Computed values

bare Co(0001) slab, Mo atom (in Cl3Mo; bonded to 3 Cl, and to 2 Co of the surface) of the adsorbed product of the step MoCl4* → MoCl3* + Cl* (earlier: MoCl5 dissociates at its bond to Cl), coverage = 1.19/nm2
functional: PBEsol ΔSCF on r²SCAN+rVV10 geometries
remark: its lab check passed, but had no case like this; its calibration, in a metal, may not carry over; the product may have lower forms; about the mean of a spin-split line; less sure for a transition metal in a compound
molybdenum 3d5/2 electron binding energy below the Fermi level after calibration against a single experimental peak: 228.42 eV

gaseous CF2ClI, name: chlorodifluoroiodomethane
functional: ωB97M-V without VV10//ωB97X-D3(BJ)
magnitude of the dipole moment: 0.87 D

Cu(111) with adsorbed CF<sub>3</sub>C(O)CC(O)CF<sub>2</sub>O
functional: rev-vdW-DF2
nearest-neighbour O_ads–Cu_surf distance: 1.98 Å
nearest-neighbour C_ads–Cu_surf distance: 2.06 Å
longest oxygen-carbon bond length in the adsorbate: 1.35 Å
longest C–C bond in the adsorbed species: 1.56 Å
longest carbon-fluorine bond length in the adsorbate: 1.38 Å

ScAl intermetallic (Pm-3m), Al vacancy (V<sub>Al</sub>)
functional: r²SCAN + transition-state theory with r²SCAN vibrations
remark: this method missed its lab check on diffusion in compounds
lg D of the migrating defect, D in cm² s⁻¹, 300 °C: -17.5

the reaction Mo(CH2CHCH2)Cp(CO)2* → Mo(cyclo[CCHCHCHCH])(CH2CHCH2)(CO)2* + H* on Mo(110)
functional: harmonic transition-state theory on RPBE//rev-vdW-DF2
remark: it probably has a faster way to split
200 °C forward rate constant, log10(k/s⁻¹): 0.8
300 °C forward rate constant, log10(k/s⁻¹): 2.8
400 °C forward rate constant, log10(k/s⁻¹): 4.3
base-10 logarithm of the per-site reverse rate constant in s⁻¹ at 300 °C and unit coverages: -4.3
log10 of the reactive sticking coefficient at 300 °C: 0.0

C15b Laves phase MgCu<sub>4</sub>Sn, cell and coordinates from the r²SCAN meta-GGA
functional: PBEsol + Boltzmann transport with a constant relaxation time
remark: the same calculation in r2SCAN missed its lab check on Hall coefficients for a constant mean free path; the mean Hall coefficient's sign depends on the scattering that is assumed
ordinary low-field Hall coefficient R<sub>H</sub> at 295 K (negative for electrons): -2.24 ×10⁻¹⁰ m³/C

Ge(100)-p(2×2) + 9.4 F/nm², adsorbed on the bare buckled-dimer surface, removal of one surface atom as GeF4(g), 1.28 nm² surface cell
functional: RPBE//r²SCAN+rVV10
remark: not checked against measurements; a rebuilt layer, which a real surface needn't reach; an upper bound
minimum removal energy over the sites sampled, any ligands coming from the surface: 0.46 eV

the reaction SiHOC(CH3)(CHC(CH3)(O))* → SiOC(CH3)(CHC(CH3)(O))* + H* on Rh(111)
functional: RPBE//rev-vdW-DF2
remark: not checked against measurements
energy of reaction with all species adsorbed separately: -0.11 eV

CHF<sub>2</sub>CF<sub>2</sub>⁻ formation by electron attachment to gas-phase CHF<sub>2</sub>CHF<sub>2</sub> with loss of a neutral hydrogen atom, parent molecule: 1,1,2,2-tetrafluoroethane
functional: r²SCAN-D4//ωB97X-D3(BJ)
remark: not checked against measurements
thermochemical threshold at 0 K: 2.76 eV

amorphous SiO2 with 4.1 OH per nm², N atom (in C12H34N4Zr; bonded to H, 2 C and Zr) of reacted Zr(NEtMe)4 (turned into C12H34N4Zr (with H2 from the slab, on O)), coverage 0.69 per nm²
functional: PBEsol ΔSCF on r²SCAN+rVV10 geometries
remark: its lab check passed, but had no case like this; one small patch, and a learned potential made the glass; the surface is metastable, as it has a lower form; other products may be lower
N 1s core-level binding energy (CLBE, from the surface's pre-adsorption vacuum level, aligned to one measured peak): 406.03 eV

(0001) face of beta-Si<sub>3</sub>N<sub>4</sub> bearing 6.0 NH<sub>2</sub> and 6.0 NH species per square nanometre, C atom (in C2H11AlHfN3; bonded to 3 H and Al; C-Al 2.00 Å) of the adsorbed product of the step Hf-N-H* + AlMe3 → Hf-N-AlMe2* + CH4 (earlier: HfCl4 binds at N-H and loses Cl as HCl, then NH3 replaces the grafted group's Cl with NH2, releasing HCl (three times)), coverage = 0.67/nm2
functional: PBEsol ΔSCF on r²SCAN+rVV10 geometries
remark: not checked against measurements; the product may have lower forms
C 1s core-level shift (CLS) referenced to C coordinated by 3 H and Al in the free AlMe3 molecule: -2.38 eV

Pca2₁ Hf<sub>0.5</sub>Zr<sub>0.5</sub>O<sub>2</sub>, biaxially strained (+1%) (001) film, one Hf<sub>16</sub>Zr<sub>16</sub>O<sub>64</sub> special quasi-random supercell, monodomain state, direction 1 the long axis and direction 3 the polar axis, with P measured from fluorite
functional: DFT (PBEsol)
remark: not checked against measurements
elastic modulus C44: 85 GPa
elastic modulus C55: 82 GPa
elastic modulus C66: 117 GPa